Q: What does r2SCAN meta-GGA give for the (010) surface of ZrPt4Pd (Cmcm) (17.8 Å film)?
A: The work function is 4.71 eV.

Q: What does DFT (PBEsol) give for Sn replacing Ti in a sheet of ordered Zr$_{0.25}$Ti$_{0.75}$Se$_2$ (1 in 9)?
A: The work function is 5.41 eV.